DFT results

At the DFT (r2SCAN) level, CsCl-type CaPd shows a mean Bader charge (Ca) of 1.34 e and a mean Bader charge (Pd) of -1.34 e.

At the r²SCAN+rVV10 level, Cs4BiH (C2/c) shows a field gradient Vzz (Bi) of 18.1 ×10²¹ V/m², a field gradient's asymmetry (Bi) of 0.31, a quadrupole coupling size (Bi) of 184 MHz, a highest NQR line (Bi) of 30.5 MHz, a field gradient Vzz (H) of 0.042 ×10²¹ V/m² and a field gradient's asymmetry (H) of 0.24.

At the DFT (r2SCAN) level, InTaTeO5(TeO3) (#29) shows a quadrupole coupling size (Ta) of 1905 MHz and a highest NQR line (Ta) of 408 MHz.

According to r²SCAN+rVV10, Sr3As2 (#62) has a mean Bader basin volume (Sr) of 21.7 Å³ and a mean Bader basin volume (As) of 46.7 Å³.

At the r²SCAN+U level, NiMn2O4 (#43) shows a largest spin moment within a sphere of 3.32 μB, a mean spin splitting in the top 1 eV of filled states of 0.083 eV, a mean spin splitting in the bottom 1 eV of empty states of 0.028 eV and a best other order less best altermagnet of 1.8 meV per magnetic atom.

At the r²SCAN+rVV10 level, InSn2Bi (#139) shows a nearest neighbours (In–Bi) of 3.07 Å and a nearest neighbours (Sn–Sn) of 3.07 Å.

According to hybrid DFT (HSE06), V2Cr2Al (#12) has a computed band gap of 0.00 eV.

At the DFT (r2SCAN) level, Cs2Li2HfS4 (#12) shows a mean Bader charge (Cs) of 0.79 e, a mean Bader charge (Li) of 0.87 e, a mean Bader charge (Hf) of 2.29 e and a mean Bader charge (S) of -1.40 e.

According to r²SCAN+rVV10, Pb2Zr3S8 (#12) has a shear modulus of 18.7 GPa, a Young's modulus of 50.6 GPa, a Poisson ratio of 0.35, a density of 4.79 g/cm³, a hydrostatic bulk modulus of 56.7 GPa and a universal anisotropy index of 2.3.

According to DFT (r2SCAN), Y2RuSi (P21/m) has a volume of 22.0 Å³ per atom.

At the DFT (r2SCAN) level, TiVW (#2) shows a states at Fermi level with spin-orbit coupling of 1.11 per eV per atom and a cohesive energy with spin-orbit coupling of 5.61 eV/atom.

At the hybrid DFT (HSE06) level, LaMnN2 (Pmmn) shows a computed least direct gap of 1.28 eV.